DFT results

[Boltzmann equation in PET-MAD, on a structure that the potential relaxed and DFT didn't] Al5BiAs4 (I-4m2), temperature: 300: mean lattice thermal conductivity κL at 300 K (BTE, machine learning potential) = 26.06 W/m·K, maximum directional lattice thermal conductivity κ_lat at T = 300 K (BTE with MLIP force constants) = 31.49 W/m·K, κL along the lowest-κ direction at 300 K (MLIP, BTE) = 15.20 W/m·K, lattice thermal conductivity anisotropy ratio κ_max/κ_min at 300 K (BTE, machine-learned potential) = 2.07, average isotopically pure lattice thermal conductivity at 300 K (BTE, machine-learning potential) = 26.06 W/m·K, mean frequency-normalised phonon linewidth at 300 K from MLIP-based Boltzmann transport = 0.36 %
[Boltzmann equation in PET-MAD, on a structure that the potential relaxed and DFT didn't] AuAlO2 (P63/mmc), temperature: 300: mean lattice thermal conductivity κL at 300 K (BTE, machine learning potential) = 44.50 W/m·K, maximum directional lattice thermal conductivity κ_lat at T = 300 K (BTE with MLIP force constants) = 45.21 W/m·K, κL along the lowest-κ direction at 300 K (MLIP, BTE) = 43.07 W/m·K, lattice thermal conductivity anisotropy ratio κ_max/κ_min at 300 K (BTE, machine-learned potential) = 1.05, average isotopically pure lattice thermal conductivity at 300 K (BTE, machine-learning potential) = 44.53 W/m·K, mean frequency-normalised phonon linewidth at 300 K from MLIP-based Boltzmann transport = 0.75 %
[Boltzmann equation in PET-MAD, on a structure that the potential relaxed and DFT didn't] HgAl2SnSb4 (I-4, no. 82), temperature: 300: mean lattice thermal conductivity κL at 300 K (BTE, machine learning potential) = 4.01 W/m·K, maximum directional lattice thermal conductivity κ_lat at T = 300 K (BTE with MLIP force constants) = 4.21 W/m·K, κL along the lowest-κ direction at 300 K (MLIP, BTE) = 3.60 W/m·K, lattice thermal conductivity anisotropy ratio κ_max/κ_min at 300 K (BTE, machine-learned potential) = 1.17, average isotopically pure lattice thermal conductivity at 300 K (BTE, machine-learning potential) = 4.04 W/m·K, mean frequency-normalised phonon linewidth at 300 K from MLIP-based Boltzmann transport = 0.94 %
[Boltzmann equation in PET-MAD, on a structure that the potential relaxed and DFT didn't] MgGeTeO6 (P4_2nm, no. 102), temperature: 300: mean lattice thermal conductivity κL at 300 K (BTE, machine learning potential) = 23.50 W/m·K, maximum directional lattice thermal conductivity κ_lat at T = 300 K (BTE with MLIP force constants) = 26.31 W/m·K, κL along the lowest-κ direction at 300 K (MLIP, BTE) = 22.10 W/m·K, lattice thermal conductivity anisotropy ratio κ_max/κ_min at 300 K (BTE, machine-learned potential) = 1.19, average isotopically pure lattice thermal conductivity at 300 K (BTE, machine-learning potential) = 24.25 W/m·K, mean frequency-normalised phonon linewidth at 300 K from MLIP-based Boltzmann transport = 0.84 %
[Boltzmann equation in PET-MAD, on a structure that the potential relaxed and DFT didn't] LiInSn3O8 (P6_3mc, no. 186), temperature: 300: mean lattice thermal conductivity κL at 300 K (BTE, machine learning potential) = 12.08 W/m·K, maximum directional lattice thermal conductivity κ_lat at T = 300 K (BTE with MLIP force constants) = 13.63 W/m·K, κL along the lowest-κ direction at 300 K (MLIP, BTE) = 9.00 W/m·K, lattice thermal conductivity anisotropy ratio κ_max/κ_min at 300 K (BTE, machine-learned potential) = 1.51, average isotopically pure lattice thermal conductivity at 300 K (BTE, machine-learning potential) = 12.40 W/m·K, mean frequency-normalised phonon linewidth at 300 K from MLIP-based Boltzmann transport = 1.15 %
[Boltzmann equation in PET-MAD, on a structure that the potential relaxed and DFT didn't] Ca2Pt3O8 (R-3m, no. 166), temperature: 300: mean lattice thermal conductivity κL at 300 K (BTE, machine learning potential) = 21.54 W/m·K, maximum directional lattice thermal conductivity κ_lat at T = 300 K (BTE with MLIP force constants) = 25.69 W/m·K, κL along the lowest-κ direction at 300 K (MLIP, BTE) = 13.25 W/m·K, lattice thermal conductivity anisotropy ratio κ_max/κ_min at 300 K (BTE, machine-learned potential) = 1.94, average isotopically pure lattice thermal conductivity at 300 K (BTE, machine-learning potential) = 21.75 W/m·K, mean frequency-normalised phonon linewidth at 300 K from MLIP-based Boltzmann transport = 0.76 %
[Boltzmann equation in PET-OMat, on a structure that the potential relaxed and DFT didn't] YCu2O4 (I41/a), temperature: 300: mean lattice thermal conductivity κL at 300 K (BTE, machine learning potential) = 11.11 W/m·K, maximum directional lattice thermal conductivity κ_lat at T = 300 K (BTE with MLIP force constants) = 11.49 W/m·K, κL along the lowest-κ direction at 300 K (MLIP, BTE) = 10.92 W/m·K, lattice thermal conductivity anisotropy ratio κ_max/κ_min at 300 K (BTE, machine-learned potential) = 1.05, average isotopically pure lattice thermal conductivity at 300 K (BTE, machine-learning potential) = 11.17 W/m·K, mean frequency-normalised phonon linewidth at 300 K from MLIP-based Boltzmann transport = 1.35 %
[Boltzmann equation in PET-MAD, on a structure that the potential relaxed and DFT didn't] YScTe2Se2 (P2_1/c, no. 14), temperature: 300: mean lattice thermal conductivity κL at 300 K (BTE, machine learning potential) = 0.63 W/m·K, maximum directional lattice thermal conductivity κ_lat at T = 300 K (BTE with MLIP force constants) = 0.77 W/m·K, κL along the lowest-κ direction at 300 K (MLIP, BTE) = 0.42 W/m·K, lattice thermal conductivity anisotropy ratio κ_max/κ_min at 300 K (BTE, machine-learned potential) = 1.85, average isotopically pure lattice thermal conductivity at 300 K (BTE, machine-learning potential) = 0.63 W/m·K, mean frequency-normalised phonon linewidth at 300 K from MLIP-based Boltzmann transport = 7.12 %
[Boltzmann equation in PET-OMat, on a structure that the potential relaxed and DFT didn't] AlMoO3 (C2/m, no. 12), temperature: 300: mean lattice thermal conductivity κL at 300 K (BTE, machine learning potential) = 36.86 W/m·K, maximum directional lattice thermal conductivity κ_lat at T = 300 K (BTE with MLIP force constants) = 51.00 W/m·K, κL along the lowest-κ direction at 300 K (MLIP, BTE) = 24.48 W/m·K, lattice thermal conductivity anisotropy ratio κ_max/κ_min at 300 K (BTE, machine-learned potential) = 2.08, average isotopically pure lattice thermal conductivity at 300 K (BTE, machine-learning potential) = 39.16 W/m·K, mean frequency-normalised phonon linewidth at 300 K from MLIP-based Boltzmann transport = 0.56 %
[Boltzmann equation in PET-MAD, on a structure that the potential relaxed and DFT didn't] Cu4TiSe4 (R3m, no. 160), temperature: 300: mean lattice thermal conductivity κL at 300 K (BTE, machine learning potential) = 1.49 W/m·K, maximum directional lattice thermal conductivity κ_lat at T = 300 K (BTE with MLIP force constants) = 1.66 W/m·K, κL along the lowest-κ direction at 300 K (MLIP, BTE) = 1.17 W/m·K, lattice thermal conductivity anisotropy ratio κ_max/κ_min at 300 K (BTE, machine-learned potential) = 1.42, average isotopically pure lattice thermal conductivity at 300 K (BTE, machine-learning potential) = 1.51 W/m·K, mean frequency-normalised phonon linewidth at 300 K from MLIP-based Boltzmann transport = 4.84 %
[Boltzmann equation in PET-OMat, on a structure that the potential relaxed and DFT didn't] NpTi2O6 (C2/m), temperature: 300: mean lattice thermal conductivity κL at 300 K (BTE, machine learning potential) = 4.34 W/m·K, maximum directional lattice thermal conductivity κ_lat at T = 300 K (BTE with MLIP force constants) = 5.62 W/m·K, κL along the lowest-κ direction at 300 K (MLIP, BTE) = 3.49 W/m·K, lattice thermal conductivity anisotropy ratio κ_max/κ_min at 300 K (BTE, machine-learned potential) = 1.61, average isotopically pure lattice thermal conductivity at 300 K (BTE, machine-learning potential) = 4.35 W/m·K, mean frequency-normalised phonon linewidth at 300 K from MLIP-based Boltzmann transport = 5.00 %
[Boltzmann equation in PET-OMat, on a structure that the potential relaxed and DFT didn't] Pr2GeO5 (P21/c), temperature: 300: mean lattice thermal conductivity κL at 300 K (BTE, machine learning potential) = 1.50 W/m·K, maximum directional lattice thermal conductivity κ_lat at T = 300 K (BTE with MLIP force constants) = 1.65 W/m·K, κL along the lowest-κ direction at 300 K (MLIP, BTE) = 1.21 W/m·K, lattice thermal conductivity anisotropy ratio κ_max/κ_min at 300 K (BTE, machine-learned potential) = 1.36, average isotopically pure lattice thermal conductivity at 300 K (BTE, machine-learning potential) = 1.50 W/m·K, mean frequency-normalised phonon linewidth at 300 K from MLIP-based Boltzmann transport = 3.47 %